Calculated properties

Crystal & Space group & Theory & Result \\
\hline
Ag2Au4Zn5 & P2/m & DFT (r2SCAN) & worst-axis ρ0λ 19.2 ×10⁻¹⁶ Ω m² \\
YbAg2 & Imma & DFT (r2SCAN) & volume-normalised absorption cross-section of a small spherical particle in water over 400–700 nm 25 μm²/μm³; volume-normalised absorption cross-section of a small spherical particle in water over 700–1350 nm 4.9 μm²/μm³ \\
PbFe2PaO8 & I-4m2 & r2SCAN+U & Fe–O nearest-neighbor distance 1.83 Å; Pa–O nearest-neighbor distance 2.16 Å; Pb–O nearest-neighbor distance 2.17 Å \\
Sr2YCoO6 & I4/mmm & r2SCAN+U & hole eff. mass (ab plane) 1.2 m₀ \\